Computed values

detailed balance with unit sticking on r2SCAN+rVV10//rev-vdW-DF2 predicts that Hhfac adsorbed on Rh(100) (Hhfac: hexafluoroacetylacetone (enol)) (remark: the same calculation in rev-vdW-DF2 missed its lab check on binding energies) has a log10(k$_d$/s⁻¹) for desorption at 200 °C of -13.1, a log10(k$_d$/s⁻¹) for desorption at 300 °C of -7.5 and a log10(k$_d$/s⁻¹) for desorption at 400 °C of -3.6.

B3LYP-D4/C-PCM predicts that Hf-O bond breaking by acid hydrolysis (H$_3$O⁺, aqueous) in the HfF$_3$-OHf(OH)$_3$ cluster model of HfO$_2$ (microsolvated by 3 additional H2O, c(etchant) = 1 mol/L, bond hydrolysis) (remark: this method missed its lab check; the metal has fewer neighbors than in many solids, so may react far more easily than its film; the metal may hold too few waters; ωB97M-V's barriers on metals are below measured ones; forms with a further bridge, which can be much lower, were left out) has a ΔG(lower → upper point) at T = 25 °C using the barrier-determining pair from ωB97M-V of 60.8 kJ mol⁻¹.

a mean-field microkinetic model on r2SCAN+rVV10//rev-vdW-DF2 (worse than guessing on published processes) predicts that thermal ALD of platinum films on the Pt(111) substrate by sequential exposures to [Pt(acac)2] and H$_2$O (doses: 10 Pa for 2 s then 100 Pa for 10 s, with 5 s purges, acac: acetylacetonate) (remark: this model missed its lab check; the model has no sink for the precursor's carbon, so any that stays limits growth) has a lower bound of the atomic layer deposition temperature window, scanned over 50–400 °C of 325 °C.

LAK on r2SCAN geometries gives the F-43m SiGe host with magnesium incorporated at 3.12% of the germanium lattice positions (7.3×10²⁰ cm⁻³) (chemically ordered alloy, periodic neutral impurities, r2SCAN lattice of the undoped host, spin-orbit coupling neglected) (remark: not checked against measurements; its carriers are neither clearly free nor bound) a CBM-referenced L-valley energy of the dopant-free host of 0.451 eV and a doping-induced shift of the L valley relative to the conduction band edge of 0.019 eV.

ωB97M-V//r2SCAN+rVV10 gives acetylacetone (enol) adsorbed on β-Si3N4(10-10) with 4.5 NH2 and 4.5 NH per nm² (undissociated, 0.76 molecules/nm²) (remark: not checked against measurements; at best metastable, as a reacted form is lower in r2SCAN+rVV10) an E$_{slab}$+ads − E$_{slab}$ − E$_{ads}$,free of -0.93 eV.

DFT (PBEsol) predicts that Ga$_{\mathrm{i}}$ migration in rhombohedral perovskite LaAlO$_3$ (path: the lowest for long-range travel along one line, charge +3) (remark: not checked against measurements) has an E$_m$ of 0.53 eV.

PBE0-D3(BJ) on r2SCAN+rVV10 geometries predicts that one triplet O2 molecule in borosilicate glass with four B to 15 Si (modelled as Si30B8O72) (at one cell's bottleneck, in a ring of 7 Si, 3 B and 10 O atoms, centred 2.49 Å from the nearest atom of the undisturbed glass, closest contact O to O 2.65 Å) (remark: not checked against measurements; the glass is a bond-switching model; the search can miss sites where the gas takes an electron or reacts) has an E$_a$ for permeation (highest transition state on the easiest route through the glass vs. the free gas) of 0.28 eV and a migration energy E$_m$ (deepest site to the peak of the lowest-barrier path across the glass) of 0.53 eV.

ωB97X-D3(BJ) predicts that gaseous TiH(iPr)3⁻ (doublet, anion of: hydridotriisopropyltitanium) has a zero-point energy of 7.584 eV.

ωB97X-D3(BJ) gives the product complex of the gas-phase ligand exchange Ga(CH3)3 + BBr3 → Ga(CH3)2Br + BBr2CH3 (singlet) a separation of the boron and carbon atoms between which the reaction forms a bond of 1.57 angstrom and a Mayer bond order of the B–C bond formed in the reaction of 1.28.

DFT (r2SCAN) gives interstitial F in Os (space group P63/mmc) (most stable site, F next to 4 Os) a closest F-Os contact of 1.94 angstrom and a separation of the fluorine atom from the closest ideal F-neighboring osmium lattice site of 1.50 angstrom.

r2SCAN with semicore states gives a Ga atom (bonded to 4 O at 1.90 to 1.99 Å) in amorphous mixed oxide of indium, gallium and zinc in the atomic proportions 1:3:2 (defect-free quenched configuration #6) (remark: such values missed their lab check; a learned potential made the glass) a ⁷¹Ga quadrupole coupling constant (C_Q) of 24.4 MHz.

hybrid DFT (HSE06) gives O_i in a-Ga-Zn-O (Ga:Zn = 1:1) (at a site where it rests at charge 0 as a peroxide ion, with O bonded to Zn at 1.96 Å, Zn at 2.07 Å, and O bonded to Zn at 2.03 Å, Zn at 2.16 Å, Zn at 2.19 Å, Zn at 2.42 Å) (remark: a learned potential made the glass; not checked against measurements, and a related check on crystals missed; one site in one model; may include the glass's own relaxation) a charge-state transition level (−2/0) referenced to the VBM of 1.18 eV.

LAK on r2SCAN geometries gives an O atom (bonded to 3 Ga; 3.29 Å from the defect) at an O vacancy holding one H (charge +1; as H on metal; the missing O was bonded to 3 Ga; nearest metals Ga at 1.6 Å, Ga at 1.9 Å, Ga at 2.3 Å, Ga at 3.2 Å and Ga at 3.6 Å) in amorphous gallium zinc oxide with an atomic Ga:Zn ratio of 5:1 (remark: such values missed their lab check; a learned potential made the glass; includes a lasting rearrangement of the glass) a ¹⁷O quadrupole coupling constant (C_Q) of 5.12 MHz.

r2SCAN + T-matrix and Boltzmann transport gives hydrogen substituting for phosphorus (HP) in zinc-blende BP (space group F$\bar{4}$3m) (1×10²⁰ defects per cm³ in the -1 charge state, 1 unpaired spin each, H displaced from the lattice site, without phonon-carrier scattering) (remark: this method missed its lab check on dopants that give free carriers; leaves out scattering by the defect's spin or reorientation) an average inverse phonon lifetime due to defects at 1.5 THz of 0.23 ns⁻¹, an average inverse phonon lifetime due to defects at 2 THz of 0.75 ns⁻¹, an average inverse phonon lifetime due to defects at 3 THz of 4.1 ns⁻¹, an average inverse phonon lifetime due to defects at 4 THz of 15 ns⁻¹, an average inverse phonon lifetime due to defects at 6 THz of 96 ns⁻¹ and an average inverse phonon lifetime due to defects at 8 THz of 140 ns⁻¹.

DFT (r2SCAN) predicts that S on Ge's site next to interstitial H in diamond-cubic Ge (space group Fd-3m) (at the measured lattice, charge +1, C3v symmetry, atom: the defect's S, with 1 H and 3 Ge as neighbours) (remark: the cell may be too small) has a single-atom spring constant k$_{max}$ along the stiffest direction with all other atoms clamped of 8.73 eV/Å², an on-site IFC (intermediate axis, other atoms fixed) of 8.73 eV/Å² and a lowest eigenvalue of the single-atom Hessian (all other atoms frozen) of 3.02 eV/Å².

rev-vdW-DF2//r2SCAN+rVV10 predicts that the reaction Ca* + 2 F* + HNMe2(g) → Ca vacancy + CaF(NMe2)(g) + HF(g) at a top Ca atom (originally bonded to 7 F) on CaF$_2$(111) facet (periodic surface cell, 1.52 nm² in area) (remark: r2SCAN+rVV10 missed its lab check on which materials etch) has a net reaction energy per atom removed of 7.54 eV.

ωB97X-D3(BJ) gives the gas-phase ligand exchange InH2(CH3) + AlH3 → InH3 + AlH2(CH3) an interatomic distance R(In-H) of the newly created bond in the first product of 1.72 angstrom, an In–H Mayer bond order in the first product (new bond) of 0.96, a partial atomic charge (Hirshfeld) on In in product 1 of 0.45 e, an Al-C bond length in the second product (bond formed by the reaction) of 1.95 angstrom, a Mayer's bond order for the new aluminum-carbon bond in the second-listed product of 1.07 and a partial atomic charge of aluminum in the second product (Hirshfeld method) of 0.52 e.

PBE0-D4//rev-vdW-DF2 predicts that gaseous ZrC17H34O6 in the saturated vapor over solid Zr2(C8H13O3)2(OiPr)6 (C8H13O3 has SMILES CC([O-])=CC(=O)OC(C)(C)C) (molecular crystal, sp. gr. P$\bar{1}$, Z(primitive) = 2) (remark: the same calculation in rev-vdW-DF2 missed its lab check on differences between like compounds; melting and decomposition are ignored; this method overstates metal-organics' vapor pressures, on average over tenfold; a very soft mode may overstate the entropy and pressure) has a molar fraction at a saturation vapour pressure of 1 Torr of 0.51.

r2SCAN ΔSCF predicts that zinc substituting for gallium paired with an arsenic-on-gallium antisite (ZnGa–AsGa) in ZB GaAs (charge +1, atom: As with 4 As at 2.47 to 2.49 Å, part of the defect) (remark: such values missed their lab check; one k-point can split like atoms by about 0.3 eV; less sure, as charge may have moved towards the hole) has a ΔE$_B$(As 3d) relative to the perfect crystal of 2.14 eV and a ΔE$_B$(As 3d) due to final-state effects (vs. the pristine host) of -0.25 eV.

RPBE ΔSCF on r2SCAN+rVV10 geometries predicts that a surface Cu atom (bonded to 9 Cu, and to Zr of the adsorbate; 0.1 Å above the adsorbate-free surface's top heavy atom) beside intact adsorbed Zr(NEtMe)4 on clean (111) surface of copper (adsorbate coverage of 0.67 per nm²) (remark: its lab check passed, but had no case like this) has a BE(Cu 2p3/2) relative to the Fermi edge with single-line experimental calibration of 932.63 eV and a XPS chemical shift of Cu 2p3/2 from the substrate component of -0.18 eV.

BEEF-vdW on rev-vdW-DF2 geometries gives an ordered monolayer of the sulfonic acid C6H6O3S (R-SO3H → RSO3* + H*, R = phenyl, H* on a surface anion) on bare (110)-oriented RuO$_2$ surface (remark: not checked against measurements; r2SCAN+rVV10's magnetism here may be an artefact; a small difference, which magnifies errors; at one density or more, without spin, though the layer may be magnetic) a reaction energy ΔE$_r$ per molecule inserted into the monolayer (from 2.55 to 3.40 molecules/nm², negative if downhill) of -0.9 eV.

HISS gives hydrogen in an interstitial position paired with an oxygen vacancy (H$_{\mathrm{i}}$–V$_{\mathrm{O}}$) in monoclinic HfO$_2$ (O site with 3 Hf ligands, mean bond length 2.08 Å, net spin moment 0 μB when the charge is +3 and 1 μB when it is +2) (remark: one charge is never the lowest (negative U); the pair isn't bound at some charges; the host also self-traps holes; such values missed their lab check) a vertical emission energy for radiative hole capture at charge state +2 of 2.78 eV and an E$_{abs}$ for hole photoemission to the valence band from q = +3 (vertical) of 5.49 eV.

TASK on r2SCAN geometries gives the F-43m AlAs host with germanium incorporated at 3.12% of the arsenic lattice positions (6.8×10²⁰ cm⁻³) (neutral dopants on a regular lattice, r2SCAN cell of the dopant-free crystal, SOC off) (remark: not checked against measurements; the mass is rough, as the band is strongly mixed) a doped-to-undoped band velocity ratio at the Fermi surface, corrected for supercell band folding of 0.99.

hybrid DFT (HSE06) predicts that hydrogen in an interstitial position paired with an oxygen vacancy (H$_{\mathrm{i}}$–V$_{\mathrm{O}}$) in alpha-quartz SiO$_2$ (space group P3$_2$21) (total magnetic moment 0 μB for q = +1 and 1 μB for q = 0) (remark: one charge is never the lowest (negative U); such energies were too low in their lab check) has a vertical photoionization energy for electron emission from charge state 0 of 5.51 eV and a vertical emission energy for radiative hole capture at charge state 0 of 2.31 eV.